crystal, symmetry, case, functional, remark, result
Au, Fm-3m, "Sn on Au's site at the intrinsic stacking fault on (111), relative to its site in the bulk", PBEsol on rescaled r²SCAN geometries (VASP), not checked against measurements, E_site at d = 1.2 Å from the fault center (hexagonal layer) -0.121 eV; relative energy of the site with local cubic stacking at a distance of 3.6 Å from the middle of the fault -0.060 eV
4H-SiC, P63mc, "Fe on C's site, 4H polytype, quasi-cubic (k) C site, neutral, Fe relaxed off the site, like an interstitial beside a vacancy, averaged over directions", PBEsol (partly with r²SCAN force constants) + T-matrix and Boltzmann transport, "the same calculation in r2SCAN missed its lab check; from a small supercell, whose images affect the defect strongly", "kL (300 K, defect conc. 1e17 cm⁻³) 422 W m-1 K-1; lattice thermal conductivity κL (300 K, 1e18 defects/cm³) 397 W m-1 K-1; phononic thermal conductivity at 300 K with 1 × 10¹⁹ defects per cubic centimetre 292 W m-1 K-1; kph (300 K, defect conc. 1e20 cm⁻³) 140 W m-1 K-1"